First-principles data

Formula & Symmetry & System & Method & Volume [Å³ per atom] \\
\hline
TaWS4 & P-6m2 & +1% biaxial strain in the (0001) plane & rev-vdW-DF2 & 19 \\
Pt5RuGe2Si & Pm & +2% equibiaxial strain in (100) & DFT-PBE & 16 \\